{"formula": "amorphous SiO₂ surface bearing 4.1 OH groups per nm²", "case": "reaction [C5H9O2]* + Ru(tmm)(CO)3 → [C5H9O2]Ru(tmm)(CO)2* + CO (Ru(tmm)(CO)3 = tricarbonyl(trimethylenemethane)ruthenium) at a full inhibitor layer of pivalic acid (bound by tBuCOOH + OH* → C5H9O2* + H2O; 2.8 per nm²), less one molecule per cell,, 1.45 nm² cell, gas at 10 Pa", "xc": "transition-state theory on optB88-vdW//r²SCAN+rVV10", "remark": "not checked against measurements; an unconfirmed saddle; one patch of a glass that a learned potential made; the slab has a lower form; with estimated vibrations", "log10 of the net rate per site in s⁻¹ at 150 °C, for this reaction in the absence of competing ones": -10.7, "log10 of the net rate per site in s⁻¹ at 250 °C, for this reaction in the absence of competing ones": -8.8, "log10 of the net rate per site in s⁻¹ at 350 °C, for this reaction in the absence of competing ones": -7.5}
{"formula": "amorphous Al₂O₃ surface bearing 7.2 OH groups per nm²", "case": "reaction MoO2Br2 → MoO2Br* + Br*, 1.11 nm² cell, gas at 10 Pa", "xc": "transition-state theory on optB88-vdW//r²SCAN+rVV10", "remark": "r2SCAN+rVV10 missed its lab check on sticking probabilities; includes a surface proton's move; one patch of a glass that a learned potential made; other bonds change too; the product can fall back, so it assumes a further step that takes 1 s; the slab has a lower form; with estimated vibrations", "log10 of the net rate per site in s⁻¹ at 150 °C, for this reaction in the absence of competing ones": -1.4, "log10 of the net rate per site in s⁻¹ at 250 °C, for this reaction in the absence of competing ones": -1.1, "log10 of the net rate per site in s⁻¹ at 350 °C, for this reaction in the absence of competing ones": -2.9, "log10 of the net rate per site in s⁻¹ at 450 °C, for this reaction in the absence of competing ones": -4.4}
{"formula": "amorphous Si3N4 with 4.3 NH2 and 4.3 NH per nm², carrying the product of N-H* + Ru(EtCp)(dmpd) → N-Ru(EtCp)* + Hdmpd", "case": "reaction Ru(EtCp)* + H2 → RuH(EtCp)* + H* (with that H on an atom that held the fragment), 1.16 nm² cell, gas at 10 Pa", "xc": "transition-state theory on HSE06-D3(BJ)//r²SCAN+rVV10", "remark": "not checked against measurements; a higher saddle may lie on the way; an unconfirmed saddle; from a constrained structure, not a true saddle; includes a rearrangement of the surface; its edge-sharing tetrahedra may be unusually reactive; one patch of a glass that a learned potential made; the precursor's own reaction is doubtful; the product can fall back, so it assumes a further step that takes 1 s; the reference surface relaxed to a lower form; the slab has a lower form", "log10 of the net rate per site in s⁻¹ at 150 °C, for this reaction in the absence of competing ones": -7.9, "log10 of the net rate per site in s⁻¹ at 250 °C, for this reaction in the absence of competing ones": -8.4, "log10 of the net rate per site in s⁻¹ at 350 °C, for this reaction in the absence of competing ones": -8.8, "log10 of the net rate per site in s⁻¹ at 450 °C, for this reaction in the absence of competing ones": -9.1}
{"formula": "Ru (0001), bare", "case": "reaction C6H6 → C6H5* + H* (by C-H scission), 1.01 nm² cell, gas at 10 Pa", "xc": "transition-state theory on r²SCAN+rVV10", "remark": "this method missed its lab check on sticking probabilities; assumes that the H is carried off", "log10 of the net rate per site in s⁻¹ at 150 °C, for this reaction in the absence of competing ones": 3.9, "log10 of the net rate per site in s⁻¹ at 250 °C, for this reaction in the absence of competing ones": 4.4, "log10 of the net rate per site in s⁻¹ at 350 °C, for this reaction in the absence of competing ones": 4.4, "log10 of the net rate per site in s⁻¹ at 450 °C, for this reaction in the absence of competing ones": 4.3}